crystal; theory; distance to the nearest Re atom (at the step's foot) [Å]; Bader charge (at the step's foot) [e]; magnitude of its Hirshfeld spin moment (at the step's foot) [μB]
isolated W adatom at the B-type step (triangular microfacet) on Re(0001); r2SCAN+rVV10; 2.43; 0.24; 0.00